First-principles data

Task: estimate the r2SCAN+rVV10 result for UI2Cl in Cmcm.
Answer: a-axis hole effective mass 0.67 m_0 and hole mass parallel to the c-axis 12 m_0